DFT results

Crystal & Symmetry & System & Functional & Remark & Result \\
\hline
TaVO5 & P21/m & +3% equibiaxial strain in (010) & PBEsol & - & hole effective mass (harmonic mean over directions) 2.675 m0; E_strained − E_unstrained 16.59 meV/atom; average in-plane stress (tensile positive) 6.534 GPa \\
Mg4CuO5 & I4/mmm & - & PBE & - & electronic density of states near the Fermi level (within about 0.2 eV) 0.314 states/eV per atom \\
AlIn2Ga3N6 & Cm & +1.5% axial strain along [100] at fixed cross-section & HSE06@PBE & - & calculated band gap 1.96 eV \\
Cd3SSe2 & R3 & - & PBEsol & - & volume 27.1 Å^3/atom \\
ordered Hf0.8Zr0.2Se2 & P-3m1 & +2.4% equibiaxial strain in (0001) & PBE+D3(BJ) & - & calculated smallest direct gap 0.840 eV \\
FePd & P63/mmc & -2% biaxial strain in the (0001) plane & PBEsol & - & strain along the (0001) plane normal 1.449 % \\
PdNi3 & Cmmm & +0.5% strain applied along the [001] axis & MEAM (force field) & - & E_strained − E_unstrained 0.193 meV/atom; longitudinal stress in uniaxial tension (+) or compression (−) 1.008 GPa \\
c-ZrO2 & - & - & SCAN & doubtful & lowest Γ-point phonon frequency excluding acoustic modes (imaginary reported as negative) 231.7 cm^-1 \\
Mg4SnSiO8 & P3m1 & - & PBEsol & without LO-TO splitting & maximum zone-center phonon frequency (no LO-TO splitting) 892 cm^-1 \\
ordered GaTe0.25Se0.75 & P3m1 & +0.5% equibiaxial strain in (0001) & GW (G0W0 from PBE) & - & calculated band gap 1.04 eV \\
ordered Ge0.5Si0.5O2 & Cmmm & +3% strain applied along the [100] axis & GW (G0W0 from PBEsol) & - & calculated band gap 5.53 eV \\
Cd4ZnS3Se2 & R3m & +1.6% equibiaxial strain in (0001) & r2SCAN & - & hole effective mass (harmonic mean over directions) 0.356 m0; E_strained − E_unstrained 3.435 meV/atom; average in-plane stress (tensile positive) 1.476 GPa \\